First-principles data

formula  symmetry  case  method  remark  result
tetragonal In₂CaBa₂O₆  I4/mmm, #139  p-type transport  HSE06 with spin–orbit coupling  -  Seebeck coefficient at 300 K (doping 1e+18 per cm³) 532 μV/K; Seebeck coefficient at 300 K (doping 1e+19 per cm³) 335 μV/K; Seebeck coefficient at 300 K (doping 1e+20 per cm³) 147 μV/K; Seebeck coefficient at 300 K (doping 1e+21 per cm³) 36 μV/K
tetragonal TaAgF₆  P4₂/mcm, #132  conduction electrons  r2SCAN with spin–orbit coupling  The electrons are so heavy that they may hop rather than move in bands, which the calculation assumes  Seebeck coefficient at 300 K (doping 1e+18 per cm³) -629 μV/K; Seebeck coefficient at 300 K (doping 1e+19 per cm³) -433 μV/K; Seebeck coefficient at 300 K (doping 1e+20 per cm³) -252 μV/K; Seebeck coefficient at 300 K (doping 1e+21 per cm³) -129 μV/K
orthorhombic Zr₃O₃N₂  Cmcm, #63  p-type transport  r2SCAN with spin–orbit coupling  -  Seebeck coefficient at 300 K (doping 1e+18 per cm³) 647 μV/K; Seebeck coefficient at 300 K (doping 1e+19 per cm³) 450 μV/K; Seebeck coefficient at 300 K (doping 1e+20 per cm³) 264 μV/K; Seebeck coefficient at 300 K (doping 1e+21 per cm³) 128 μV/K
monoclinic GaBaSbO₅  C2/c, #15  conduction electrons  r2SCAN with spin–orbit coupling  -  Seebeck coefficient at 300 K (doping 1e+18 per cm³) -355 μV/K; Seebeck coefficient at 300 K (doping 1e+19 per cm³) -170 μV/K; Seebeck coefficient at 300 K (doping 1e+20 per cm³) -49 μV/K
delafossite AgScO2  R-3m  electrons  r2SCAN with spin–orbit coupling  -  Seebeck coefficient at 300 K (doping 1e+18 per cm³) -463 μV/K; Seebeck coefficient at 300 K (doping 1e+19 per cm³) -268 μV/K; Seebeck coefficient at 300 K (doping 1e+20 per cm³) -103 μV/K; Seebeck coefficient at 300 K (doping 1e+21 per cm³) -27 μV/K
monoclinic Zn₂CdSe₃  Cc, #9  conduction electrons  r2SCAN with spin–orbit coupling  -  Seebeck coefficient at 300 K (doping 1e+18 per cm³) -224 μV/K; Seebeck coefficient at 300 K (doping 1e+19 per cm³) -77 μV/K; Seebeck coefficient at 300 K (doping 1e+20 per cm³) -21 μV/K
monoclinic Ba₆OSe₃S₂  C2/m, #12  conduction electrons  HSE06 with spin–orbit coupling  -  Seebeck coefficient at 300 K (doping 1e+18 per cm³) -464 μV/K; Seebeck coefficient at 300 K (doping 1e+19 per cm³) -276 μV/K; Seebeck coefficient at 300 K (doping 1e+20 per cm³) -125 μV/K; Seebeck coefficient at 300 K (doping 1e+21 per cm³) -29 μV/K
La4Ge3  I-43d  holes  HSE06 with spin–orbit coupling  -  Seebeck coefficient at 300 K (doping 1e+18 per cm³) -22 μV/K; Seebeck coefficient at 300 K (doping 1e+19 per cm³) 6 μV/K; Seebeck coefficient at 300 K (doping 1e+20 per cm³) 51 μV/K; Seebeck coefficient at 300 K (doping 1e+21 per cm³) 22 μV/K
orthorhombic TaAlO₄  Pnc2, #30  p-type transport  HSE06 with spin–orbit coupling  -  Seebeck coefficient at 300 K (doping 1e+18 per cm³) 630 μV/K; Seebeck coefficient at 300 K (doping 1e+19 per cm³) 432 μV/K; Seebeck coefficient at 300 K (doping 1e+20 per cm³) 239 μV/K; Seebeck coefficient at 300 K (doping 1e+21 per cm³) 81 μV/K
O3-NiO₂  -  conduction electrons  HSE06 with spin–orbit coupling  -  Seebeck coefficient at 300 K (doping 1e+18 per cm³) -642 μV/K; Seebeck coefficient at 300 K (doping 1e+19 per cm³) -444 μV/K; Seebeck coefficient at 300 K (doping 1e+20 per cm³) -250 μV/K; Seebeck coefficient at 300 K (doping 1e+21 per cm³) -90 μV/K
orthorhombic La₂NCl₃  Ibam, #72  conduction electrons  HSE06 with spin–orbit coupling  -  Seebeck coefficient at 300 K (doping 1e+18 per cm³) -546 μV/K; Seebeck coefficient at 300 K (doping 1e+19 per cm³) -349 μV/K; Seebeck coefficient at 300 K (doping 1e+20 per cm³) -164 μV/K; Seebeck coefficient at 300 K (doping 1e+21 per cm³) -69 μV/K
orthorhombic NH₄CsF₂  Pnma, #62  p-type transport  r2SCAN with spin–orbit coupling  The holes are so heavy that they may hop rather than move in bands, which the calculation assumes  Seebeck coefficient at 300 K (doping 1e+18 per cm³) 747 μV/K; Seebeck coefficient at 300 K (doping 1e+19 per cm³) 549 μV/K; Seebeck coefficient at 300 K (doping 1e+20 per cm³) 350 μV/K; Seebeck coefficient at 300 K (doping 1e+21 per cm³) 154 μV/K